| Compound | System | Theory | Remark | Result |
|---|---|---|---|---|
| protonolysis channel of the gas-phase MoF₆ + HN(CH₃)₂ reaction leading to Mo(N(CH₃)₂)F₅ + HF | - | ωB97M-V//ωB97X-D3(BJ) | this method missed its lab check on activation energies | activation enthalpy at 298 K relative to the separated reactants on the singlet surface 47.5 kJ/mol |
| the gas-phase reaction SnI4 + HF → SnFI3 + HI | - | CCSD(T)//PBE0-D3(BJ) | not checked against measurements; the barrier from the reactants' complex may be much higher | ΔH‡ (298 K), one step, relative to separated reactants 99.0 kJ/mol |
| gas-phase reaction La(NMe2)3 + H2O → La(NMe2)2(OH) + HNMe2 | - | ωB97M-V | not checked against measurements; the saddle lies below the separated products; the reactants first form a complex; a lower saddle may have been missed; the barrier from the reactants' complex may be much higher | ΔH‡ (298 K), one step, relative to separated reactants -76.1 kJ/mol; Δ‡G (one step, 298 K, 1 bar, from separated reactants) -36 kJ/mol; Δ‡G (one step, 500 K, 1 bar, from separated reactants) -8 kJ/mol; Δ‡G (one step, 700 K, 1 bar, from separated reactants) 21 kJ/mol; entropic term ΔS‡ of the one-step barrier at 298 K and 1 bar, measured from separated reactants -134 J/(mol K) |
| the gas-phase reaction Al(N(CH3)2)2Cp → AlH(N(CH3)2)Cp + CH3NCH2 | - | r²SCAN-D4//PBE0-D3(BJ) | the same calculation in ωB97M-V missed its lab check on main-group barriers | activation enthalpy ΔH‡ at 298 K, one step 160.5 kJ/mol |
| gas-phase abstraction Ru(EtCp)(dmpd) + OH → Ru(CH3C(CH2)CHC(CH2)CH2)(EtCp) + H2O | dmpd: 2,4-dimethylpentadienyl | PW6B95-D3(BJ)//ωB97X-D3(BJ) | the same calculation in ωB97M-V missed its lab check on activation energies; part of the path wasn't followed, so the barrier may be higher | doublet TS enthalpy relative to isolated reactants (T = 298 K) -10.4 kJ/mol |
| gas-phase reaction SiCl(CH3)3 + Si(OSiH3)3 → Si(CH3)3 + SiCl(OSiH3)3 | second reactant: a molecular model of an E′ centre, which is a threefold Si with an unpaired electron; surface modeled: silica | PW6B95-D3(BJ)//ωB97X-D3(BJ) | not checked against measurements | doublet TS enthalpy relative to isolated reactants (T = 298 K) 44.5 kJ/mol |
| SiHCl₃ + SiH₂ → SiH₂ClSiHCl₂ (insertion, gas phase) | - | PBE0-D3(BJ)//ωB97X-D3(BJ) | the same calculation in ωB97M-V missed its lab check on activation energies | activation enthalpy at 298 K relative to the separated reactants on the singlet surface -41.1 kJ/mol |
| gas-phase reaction VO(NMe2)3 → V(O)H(NMe2)2 + MeN=CH2 | - | PBE0-D3(BJ) | not checked against measurements | ΔH‡_298K for a single step 216.7 kJ/mol; molar entropy of activation for one step at 298 K and 1 bar 1 J/(mol K) |
| gas-phase reaction BMe2(NHEt) → BMe2(NH2) + C2H4 | - | CCSD(T)//PBE0-D3(BJ) | not checked against measurements | ΔH‡_298K for a single step 355.6 kJ/mol |
| gas-phase reaction Al(C2H5)2(EtCp) → AlH(C2H5)(EtCp) + C2H4 | - | r²SCAN-D4//PBE0-D3(BJ) | the same calculation in ωB97M-V missed its lab check on main-group barriers | activation enthalpy ΔH‡ at 298 K, one step 144.1 kJ/mol |
| gas-phase reaction Si2H6 + H2O → SiH2(SiH3)(OH) + H2 | - | CCSD(T)//PBE0-D3(BJ) | not checked against measurements; the barrier from the reactants' complex may be much higher | ΔH‡ (298 K), one step, relative to separated reactants 160.6 kJ/mol |
| gas-phase reaction Mn(MeCp)(CO)3 + NH3 → Mn(NH2)(CO)3 + MeCpH | - | PBE0-D3(BJ) | not checked against measurements; the saddle lies below the separated products; the barrier from the reactants' complex may be much higher | ΔH‡ (298 K), one step, relative to separated reactants 216.1 kJ/mol; entropic term ΔS‡ of the one-step barrier at 298 K and 1 bar, measured from separated reactants -143 J/(mol K) |
| the gas-phase reaction RuO4 + cyclo[NHSiH2NHSiH2] → RuO3(cyclo[NSiH2NHSiH2])(OH) | second reactant: a molecular model of a silazane ring of two Si; surface modeled: silicon nitride | ωB97M-V//ωB97X-D3(BJ) | not checked against measurements; a structure keeps a stray imaginary mode; spin-contaminated | activation enthalpy at 298 K relative to the separated reactants on the singlet surface 138.4 kJ/mol |
| vapor-phase conversion of CuI into CuH₂I via H₂ oxidative addition | - | CCSD(T)//ωB97X-D3(BJ) | the same calculation in ωB97M-V missed its lab check on activation energies; a large T1 diagnostic; its basis overbinds saddles with such heavy atoms, so the barrier is probably too low | enthalpy of activation at 298 K (triplet pathway, from separated reactants) 329.4 kJ/mol |
| the gas-phase ligand exchange WCl5 + SiH2Cl2 → WHCl4 + SiHCl3 | - | PBE0-D3(BJ)//ωB97X-D3(BJ) | not checked against measurements; strong spin-orbit coupling is left out | doublet TS enthalpy relative to isolated reactants (T = 298 K) 44.1 kJ/mol |
| gas-phase reaction H2O + SiH(OSiH3)3 → H2 + Si(OH)(OSiH3)3 | second reactant: a molecular model of a hydride; surface modeled: silica | r²SCAN-D4//ωB97X-D3(BJ) | not checked against measurements | activation enthalpy at 298 K relative to the separated reactants on the singlet surface 117.5 kJ/mol |
| gas-phase reaction PH3 + H2O → PH2(OH) + H2 | - | r²SCAN-D4//PBE0-D3(BJ) | not checked against measurements; the barrier from the reactants' complex may be much higher | ΔH‡ (298 K), one step, relative to separated reactants 255.5 kJ/mol |
| the gas-phase reaction SiCl3(NiPr2) → SiCl3(NHiPr) + propene | - | CCSD(T)//PBE0-D3(BJ) | not checked against measurements | ΔH‡_298K for a single step 286.1 kJ/mol |
| vapor-phase ligand metathesis of MoO₂F₂ with Zn(C₂H₅)₂ giving MoO₂(C₂H₅)F and Zn(C₂H₅)F | - | PBE0-D3(BJ)//ωB97X-D3(BJ) | not checked against measurements; the saddle lies below the separated products; a lower saddle may exist | activation enthalpy at 298 K relative to the separated reactants on the singlet surface -7.5 kJ/mol |
| gas-phase reaction Ge(NEtMe)2 → Ge(NHMe)(NEtMe) + C2H4 | - | PBE0-D3(BJ) | not checked against measurements | ΔH‡_298K for a single step 274.4 kJ/mol; molar entropy of activation for one step at 298 K and 1 bar 5 J/(mol K) |
| gas-phase reaction Si(OMe)3(OEt) → SiH(OMe)3 + MeCHO | - | CCSD(T)//PBE0-D3(BJ) | not checked against measurements | ΔH‡_298K for a single step 310.0 kJ/mol |
| the gas-phase reaction ZnHBr → Zn + HBr | - | CCSD(T)//PBE0-D3(BJ) | not checked against measurements | ΔH‡_298K for a single step 270.2 kJ/mol |
| gas-phase reaction SnF4 + H2O → SnF3(OH) + HF | - | r²SCAN-D4//PBE0-D3(BJ) | not checked against measurements; the saddle lies below the separated products; the reactants first form a complex; the barrier from the reactants' complex may be much higher | ΔH‡ (298 K), one step, relative to separated reactants -18.1 kJ/mol |
| gas-phase reaction SiF4 + H2S → SiF3(SH) + HF | - | r²SCAN-D4//PBE0-D3(BJ) | not checked against measurements; the barrier from the reactants' complex may be much higher | ΔH‡ (298 K), one step, relative to separated reactants 148.0 kJ/mol |